## monoclinic S2 Se4 Sn2 Te1 (space group C2, no. 5)
HSE06+D3(BJ) results
electron effective mass: 0.40 m_e

## tetragonal Ba1 Hf1 N2 (space group I-42d, no. 122)
PET-MAD-S 1.6 (machine-learned potential) results
remark: without LO-TO splitting
highest Γ-point phonon frequency: 814 cm^-1